First-principles data

ordered Ga$_{0.25}$Al$_{0.75}$N [P$\bar{4}$m2], biaxial ε$_{∥}$ = -1%, (100) plane by DFT (PBEsol) => strain energy 3.043 meV atom⁻¹, average in-plane stress (tensile positive) -4.464 GPa